{"formula": "reaction Rh(acac)(cod)* → Rh(CH3C(O)CHC(CH2)O)(cod)* + H* on Rh(111) precovered with 5.7 CO per nm²", "case": "1.57 nm² cell, acac: acetylacetonate, cod: 1,5-cyclooctadiene", "xc": "harmonic transition-state theory on rev-vdW-DF2", "remark": "this method missed its lab check on clean surfaces' barriers; may be too fast, as any rise to the separated fragments isn't counted", "log10 of the forward rate constant in s⁻¹ (200 °C)": 9.6, "log10 of the forward rate constant in s⁻¹ (300 °C)": 10.2, "log10 of the forward rate constant in s⁻¹ (400 °C)": 10.7}
{"formula": "elementary step Al(CH3CH(CH2)CH3)3Cl(ads) → Al(CH3CH(CH2)CH3)2Cl(ads) + CH3CH(CH2)CH3(ads) on ZrAl3(110) (D0₂₃ structure, Al termination)", "xc": "harmonic transition-state theory on r2SCAN+rVV10//rev-vdW-DF2", "remark": "the same calculation in rev-vdW-DF2 missed its lab check on barriers; the barrier may be too low, as DFT didn't follow the whole path", "log10 of the forward rate constant in s⁻¹ (200 °C)": 9.2, "log10 of the forward rate constant in s⁻¹ (300 °C)": 10.0, "log10 of the forward rate constant in s⁻¹ (400 °C)": 10.6, "log10 of the backward rate constant in s⁻¹ (300 °C, per site at unit coverages)": 4.2}
{"formula": "CH3OH* → CH3O* + H* on Ru(10-15) precovered with 8.9 CO/nm²", "case": "supercell area of 1.35 nm²", "xc": "harmonic transition-state theory on rev-vdW-DF2", "remark": "this method missed its lab check on clean surfaces' barriers; the layer rearranges into a higher form than its reference, and a lower one may exist; the search may have missed a lower arrangement of the layer", "log10 of the forward rate constant in s⁻¹ (200 °C)": 8.8, "log10 of the forward rate constant in s⁻¹ (300 °C)": 9.6, "log10 of the forward rate constant in s⁻¹ (400 °C)": 10.2, "log10 of the backward rate constant in s⁻¹ (300 °C, per site at unit coverages)": 5.3}
{"formula": "reaction Ir(CH2CHCHCH2)(Cp)* → Ir(CH2CHCCH2)(Cp)* + H* on Ir(211)", "xc": "harmonic transition-state theory on r2SCAN+rVV10//rev-vdW-DF2", "remark": "the same calculation in rev-vdW-DF2 missed its lab check on barriers; the barrier may be too low, as DFT didn't follow the whole path; DFT didn't follow the whole path", "log10 of the forward rate constant in s⁻¹ (200 °C)": 11.2, "log10 of the forward rate constant in s⁻¹ (300 °C)": 11.7, "log10 of the forward rate constant in s⁻¹ (400 °C)": 12.0, "log10 of the backward rate constant in s⁻¹ (300 °C, per site at unit coverages)": -1.1}